DFT (PBEsol) run on TiZrO₄ (Cm), uniaxial [010] strain of +1.6% (remark: doubtful) finished: hole mass (harmonic mean over directions) = 6.904 m_e